r2SCAN meta-GGA predicts that Zr2B (R-3m) (remark: the magnetic order is undecided) has a largest atomic moment of 0.06 μB, a magnetisation of 0.00 T, a size of the spin polarisation at Fermi level of 0.00 % and a lead of parallel spins over the best other order of -5 meV per magnetic atom. r²SCAN+U gives Sr4Fe6O13 (Iba2) a largest atomic moment of 3.80 μB, a magnetisation of 0.00 T and a lead of parallel spins over the best other order of -213 meV per magnetic atom. DFT (PBEsol) gives GdHg3 (P63/mmc) (remark: the magnetic order is undecided) a largest atomic moment of 6.97 μB, a magnetisation of 0.90 T, a size of the spin polarisation at Fermi level of 24 % and a lead of parallel spins over the best other order of 1 meV per magnetic atom. r2SCAN meta-GGA predicts that MnCoGa (I4mm) has a largest atomic moment of 3.55 μB, a magnetisation of 1.52 T, a size of the spin polarisation at Fermi level of 100 % and a lead of parallel spins over the best other order of 51 meV per magnetic atom. r2SCAN meta-GGA predicts that CuCr2S4 (Fd-3m) has a largest atomic moment of 2.68 μB, a magnetisation of 0.50 T, a size of the spin polarisation at Fermi level of 61 % and a lead of parallel spins over the best other order of 42 meV per magnetic atom. Experiment gives CuCr2S4 (Fd-3m) a saturation moment per atom of 0.654 μB (spinel, 4 K). r2SCAN meta-GGA predicts that Mn3Co4Si (Im-3m) has a largest atomic moment of 3.05 μB, a magnetisation of 1.70 T, a size of the spin polarisation at Fermi level of 92 % and a lead of parallel spins over the best other order of 98 meV per magnetic atom. r²SCAN+U gives CsBa2Cr2F11 (I4/mmm) a largest atomic moment of 2.39 μB, a magnetisation of 0.00 T and a lead of parallel spins over the best other order of -10 meV per magnetic atom. r²SCAN+U+rVV10 gives Sc3VO6 (Ia-3) a largest atomic moment of 1.57 μB, a magnetisation of 0.00 T and a lead of parallel spins over the best other order of -1 meV per magnetic atom. r²SCAN+U predicts that SrNiF4 (Cmc21) has a largest atomic moment of 1.73 μB, a magnetisation of 0.00 T and a lead of parallel spins over the best other order of -31 meV per magnetic atom. r²SCAN+U gives wolframite-type MnMoO4 (P2/c) a largest atomic moment of 4.11 μB, a magnetisation of 0.00 T and a lead of parallel spins over the best other order of -6 meV per magnetic atom. r²SCAN+U gives Cu2CoTeO6 (I212121) a largest atomic moment of 2.59 μB, a magnetisation of 0.00 T and a lead of parallel spins over the best other order of -8.6 meV per magnetic atom. r2SCAN meta-GGA gives thiospinel MgCr2S4 a largest atomic moment of 2.80 μB, a magnetisation of 0.53 T and a lead of parallel spins over the best other order of 9 meV per magnetic atom.